Calculated properties

When a neutral vacancy on the Se sublattice (site 1 of 3) in Mo2Ti2S5Se3 (space group P3m1, no. 156) (36-atom cell, from the pure elements) is calculated with HSE06+D3(BJ) (remark: doubtful: it includes the strain energy of another functional's geometry), the formation energy is 3.81 eV.
When Hg2CuBS4 (space group C2, no. 5) is calculated with DFT (r2SCAN), the mean atomic volume is 19.3 Å³ per atom.